Simulation summary

Compound, Case, Theory, Shortest bond from adsorbate I to surface Rh [Å], I-I bond length within the adsorbate [Å]
I2 adsorbed on Si-terminated MnP-type RhSi(011) (axes b < a < c) precovered with 8.8 Cl per nm², 1.58 nm² cell, rev-vdW-DF2, 2.72, 2.92